DFT results

Formula	Space group	Case	measured	Theory	Remark	Electron affinity (EA) [eV]
AsI3	P-31m	atomically thin sheet, 3L	-	LDA	-	4.4
CsCl-type CsI(1 1 0)	Pm-3m	9.9 Å thick layer	CsI (Pm-3m): electron affinity = 0.1 eV	PBE+rVV10L	-	1.7
ordered Mg0.5Zn0.5O(10-10)	R-3m	5.3 Å thick layer	-	HSE06@PBE	-	3.6
ordered Sb2Se0.5Te2.5(0 1 0)	Cm	4.2 Å thick layer	-	PBE+D3(BJ)	-	3.3
Si(0 0 1)	-	9.6 Å film with H-terminated surfaces	-	r²SCAN	-	3.7
CrSiTe3	R-3	atomically thin sheet, 2L	-	r2SCAN+rVV10	-	4.6
Li2AgSb(1 0 0)	Cmcm	8.1 Å thick layer	-	SCAN	-	2.9
BiAsSeTe2	R3m	atomically thin sheet, 3L	-	r2SCAN+D4	doubtful	4.7